Simulation summary

Formula & System & Method & Remark & Result \\
\hline
β-Si$_{3}$N$_{4}$(0001) with NH$_{2}$ and NH coverages of 6.0 and 6.0 nm⁻² & etch step (*N)2(*NH)SiCl + H2O(g) → (*N)2(*NH)Si(OH) + HCl(g) (H2O replacing Cl), 1.50 nm² slab model & HSE06-D3(BJ)//r2SCAN+rVV10 & - & calculated electronic gap of the starting thin slab model, counting surface states 4.36 eV; E$_{HOMO}$ − E$_{vac}$ of the slab before reaction -5.13 eV; slab LUMO energy vs. vacuum before the reaction step -0.77 eV; calculated electronic band gap of the thin slab model at the end of the step, including surface states, with any evolved gas removed 4.16 eV; vacuum-referenced energy of the slab's highest occupied state after reaction and desorption of any volatile product -4.97 eV; E$_{LUMO}$ − E$_{vac}$ of the slab (after the step, any gaseous product desorbed) -0.81 eV \\
amorphous SiO$_{2}$ with 4.1 × 10¹⁴ F atoms/cm² & etch step (*O)2SiF2 + CF3(g) → (*O)SiF2• + *OCF3 (CF3• breaking the Si-O back bond, from the O side), site with one Si having initial d(Si–F) = 1.56, 1.58 Å and d(Si–O) = 1.60, 1.61 Å, breaking the 1.61 Å bond, cell area 1.45 nm² & HSE06-D3(BJ)//r2SCAN+rVV10 & one edge is a state of the slab's back; one patch of a glass that a learned potential made; one site of one small amorphous model; the surface is metastable, as it has a lower form & calculated electronic gap of the starting thin slab model, counting surface states 7.63 eV; E$_{HOMO}$ − E$_{vac}$ of the slab before reaction -9.82 eV; slab LUMO energy vs. vacuum before the reaction step -2.19 eV; calculated E$_{gap}$ (thin slab, incl. surface states, TS) 2.63 eV; calculated thin-slab band gap including surface states with the products adsorbed 3.30 eV \\
H-terminated Si(100)-(2×1) with one H per dimer atom & reaction Si-H* + Ta(OEt)5 → Si-Ta(OEt)4* + EtOH (ligand exchange on a hydrogen-ended surface), lateral cell size 1.18 nm² & HSE06-D3(BJ)//r2SCAN+rVV10 & its k-points omit Γ, so the gap may be too wide & calculated E$_{gap}$ (thin slab, incl. surface states, before reaction) 2.12 eV; E$_{HOMO}$ − E$_{vac}$ of the slab before the reaction step -5.51 eV; energy of the slab's lowest unoccupied state relative to the vacuum level before reaction -3.39 eV; calculated gap between the highest occupied and lowest unoccupied levels of the reacted thin slab (surface states included, any gaseous product removed) 2.13 eV; vacuum-referenced highest occupied level of the reacted slab once any volatile product has desorbed -4.95 eV; E$_{LUMO}$ of the reacted slab vs. vacuum (any gas-phase product removed) -2.82 eV \\
Si$_{0.5}$Ge$_{0.5}$(100)(2×1) with two F per dimer (one on each atom) & etch step (*Si)GeF3 + *Ge-F → *Si + *Ge + GeF4(g) (GeF4 leaving, with a neighbour's F; once the site has reacted with 2 F2), at the Ge that starts bonded to F at 1.70, F at 1.76, F at 1.76, F at 2.27 and Si at 2.37 Å, whose 2.37 Å bond breaks, 1.22 nm² cell & HSE06-D3(BJ)//r2SCAN+rVV10 & its k-points omit Γ, so the gap may be too wide; may include the relief of strain in an etched pit; one random arrangement of the alloy & calculated electronic band gap of the thin slab model at the end of the step, including surface states, with any evolved gas removed 1.04 eV; vacuum-referenced energy of the slab's highest occupied state after reaction and desorption of any volatile product -7.22 eV; E$_{LUMO}$ − E$_{vac}$ of the slab (after the step, any gaseous product desorbed) -6.18 eV \\